First-principles data

We ran rev-vdW-DF2 on the reaction Al(iPr-amd)I* → Al(iPr-amd)* + I* on Al/Cu-terminated η2-CuAl(001) (axes b < c < a) (iPr-amd: N,N'-diisopropylacetamidinate) and found that its Al-I distance in the transition state (breaking bond) is 3.34 Å, its magnitude of the transition state's imaginary frequency (rigid slab) is 29 cm-1, its net Bader charge on the adsorbate in the transition state is -1.44 e and its zero-point correction to the forward barrier is -0.03 eV.

When splitting of chemisorbed AlCl2I into adsorbed AlCl2 and an iodine adatom on Al-terminated NiAl(100) is calculated with rev-vdW-DF2, the Al-I distance in the transition state (breaking bond) is 3.48 Å, the magnitude of the transition state's imaginary frequency (rigid slab) is 93 cm-1, the net Bader charge on the adsorbate in the transition state is -1.47 e and the zero-point correction to the forward barrier is -0.01 eV.

We ran rev-vdW-DF2 on the reaction Al(EtCp)I* → Al(EtCp)* + I* on Al-terminated Ni2Al3(10-11) and found that its Al-I distance in the transition state (breaking bond) is 3.05 Å, its magnitude of the transition state's imaginary frequency (rigid slab) is 7 cm-1, its net Bader charge on the adsorbate in the transition state is -1.79 e and its zero-point correction to the forward barrier is 0.00 eV.

When dissociation of adsorbed AlFI2 into AlFI* and I* on Al-terminated ZrAl3(110) (D0₂₃ structure) is calculated with rev-vdW-DF2, the Al-I distance in the transition state (breaking bond) is 2.99 Å, the magnitude of the transition state's imaginary frequency (rigid slab) is 18 cm-1, the net Bader charge on the adsorbate in the transition state is -1.23 e and the zero-point correction to the forward barrier is -0.01 eV.

When the reaction AlI3* → AlI2* + I* on Al-terminated Al3Ti(110) precovered with 17.9 Ti per nm² (1.4 nm² cell) is calculated with rev-vdW-DF2 (remark: the surface itself rearranges; the program warned about an electronic state; the saddle is mainly another motion than the bond's breaking; further bonds break past the saddle), the Al-I distance in the transition state (breaking bond) is 3.18 Å, the magnitude of the transition state's imaginary frequency (rigid slab) is 32 cm-1 and the zero-point correction to the forward barrier is -0.01 eV.